Calculated properties

* a-InGaZnO₄ at a low density of 5.24 g/cm³, O atom (bonded to 1 In, 1 Ga and 2 Zn; 3.28 Å from the defect) at an O vacancy (charge +2; the missing O was bonded to 1 Ga and 2 Zn; nearest metals Zn at 2.1 Å, Zn at 3.1 Å, Zn at 3.3 Å, Zn at 3.4 Å and In at 3.4 Å): HSE06 on r²SCAN geometries (remark: such values missed their lab check; a learned potential made the glass; includes a lasting rearrangement of the glass) quadrupole coupling C_Q of ¹⁷O 1.18 MHz
* Ca-doped wurtzite ZnO with Ca on 25% of cation sites, (0001)-oriented film at -1% biaxial strain, single Zn₃₆Ca₁₂O₄₈ special quasirandom structure: r²SCAN+rVV10 volume per cation site 25.45 Å³, c/a ratio 1.582, mean internal parameter u 0.3867, mean in-plane stress (positive if tensile) -1.3 GPa
* wurtzite AlN, interstitial Zn, each chemical potential set to the energy per atom of the pure element: r²SCAN with HSE06 band edges (remark: a lower state may be missing; not checked against measurements) formation energy with Fermi level in mid gap 6.19 eV, most stable charge with Fermi level in mid gap 2 e
* AlF₂I* → AlFI* + F* on Al/Rh-terminated RhAl(110): harmonic transition-state theory on rev-vdW-DF2 (remark: this method missed its lab check on barriers; a pose with a barely broken bond is lower) log10 of the forward rate constant in s⁻¹ (200 °C) 7.0, log10 of the forward rate constant in s⁻¹ (300 °C) 8.1, log10 of the forward rate constant in s⁻¹ (400 °C) 8.9, log10 of the backward rate constant in s⁻¹ (300 °C, per site at unit coverages) 9.6
* monoclinic HfO2 (P21/c), interstitial Hf, charge +1, spin 1/2, about C1 symmetry, nucleus: Hf with 7 O at 2.04 to 2.25 Å, 5.26 Å from the atom with the most spin: HSE06 (remark: hardly checked against measurements for such a metal; the orbital term is left out, and may be large; the isotropic part lacks core polarization) isotropic ¹⁷⁷Hf hyperfine coupling a 13.3 MHz, axial ¹⁷⁷Hf hyperfine coupling b (A∥ = a + 2b) 0.48 MHz
* monoclinic P21/c HfO₂ with 18.8% cation-site Lu doping and 4.69% of O sites vacant for charge compensation, fully relaxed, single Hf₂₆Lu₆O₆₁ SQS: HSE06 (remark: not checked against measurements) mean optical permittivity 4.09
* Ti(CH₃)Br₃(ads) → TiBr₃(ads) + CH₃(ads) on Al₃Ti(110) with Al termination: RPBE//rev-vdW-DF2 (remark: a stray imaginary mode, so a lower structure may lie near; no saddle was found on the path) energy of the proposed path's top above the adsorbed reactant 0.43 eV
* gas-phase reaction CH3OH → HCHO + H2: transition-state theory on PBE0-D3(BJ) with Lindemann falloff (remark: the same calculation in ωB97M-V missed its lab check on main-group rates) log10 of the rate constant in s⁻¹ (300 °C, in 100 Pa of N2) -20.1
* SiCl₃N(CH₃)₂(ads) → N(CH₃)₂(ads) + SiCl₃(ads) on NbSi₂(101̄2) with Si termination: rev-vdW-DF2 (remark: this method missed its lab check) activation barrier from the adsorbed reactant 1.13 eV, energy of the transition state relative to the gas-phase reactant 0.41 eV
* Si0.5Ge0.5(100)-(2×1), with one Cl on each dimer atom, reaction SiHCl3 → SiHCl2* + Cl* (opening one of the surface's Si-Ge bonds), 1.22 nm² cell: r²SCAN+rVV10 (remark: not checked against measurements; one random arrangement of the alloy) reaction energy (from the separated reactants to the adsorbed products) 1.30 eV
* amorphous oxide of In and Zn in the atomic ratio 5:1, O atom (bonded to 3 In and 1 Zn at 1.97 to 2.39 Å), quenched sample no. 1, free of defects: r²SCAN with semicore states (remark: such values missed their lab check; a learned potential made the glass) quadrupole coupling C_Q of ¹⁷O -2.61 MHz
* polar orthorhombic HfO₂ with Sn substituting for 6.25% of the cations, (001) film with ε_xx = ε_yy = +2% in the film plane, one quasirandom Hf₃₀Sn₂O₆₄ supercell, monodomain, index 1 for the long axis, index 3 for the polarization direction relative to fluorite: r²SCAN+rVV10 (remark: not checked against measurements) piezoelectric constant d33,f of a clamped film (along its normal) -6.56 pm/V
* Zn/Hf co-doped rocksalt AlN with 25% Zn and 25% Hf on the cation sites, fully relaxed, single Al₂₄Zn₁₂Hf₁₂N₄₈ SQS: HSE06 on r²SCAN+rVV10 geometries (remark: the same calculation in r2SCAN+rVV10 missed its lab check) energy relative to the wurtzite phase 198.2 meV per formula unit
* HfI₃ (#193), geometry optimized at the r²SCAN level: HSE06 (remark: without dispersion, so weakly bound layers or chains may lie too far apart; this method found a gap on its coarse mesh, which may be false) product ρλ of resistivity and mean free path (constant mean free path, along a) 7300 ×10⁻¹⁶ Ω m², product ρλ of resistivity and mean free path (constant mean free path, along c) 32.4 ×10⁻¹⁶ Ω m², product ρλ of resistivity and mean free path (constant mean free path, from the conductivity's mean over directions) 96.3 ×10⁻¹⁶ Ω m²
* α-cristobalite SiO2(101) with 4.9 F per nm², etch step (*O)SiF3 + *Si-F → *O-*Si + SiF4(g) (SiF4 leaving, with a neighbour's F; once the site has reacted with 2 HF), 1.63 nm² cell: transition-state theory on rev-vdW-DF2//r²SCAN+rVV10 (remark: r2SCAN+rVV10 missed its lab check on barriers; a lower path may exist) log10 of the rate constant of crossing the barrier in s⁻¹ (25 °C) -37.7, log10 of the rate constant of crossing the barrier in s⁻¹ (250 °C) -16.4, log10 of the rate constant of crossing the barrier in s⁻¹ (600 °C) -5.1
* CH₃C(CH₃)N* → CH₃C(CH₂)N* + H* on Al/Ni-terminated NiAl(110): r²SCAN+rVV10//rev-vdW-DF2 (remark: the same calculation in rev-vdW-DF2 missed its lab check) activation barrier from the adsorbed reactant 1.12 eV